r2SCAN+SOC predicts that CsSn4Bi3 (#123) has a formation energy of 0.0 eV per atom.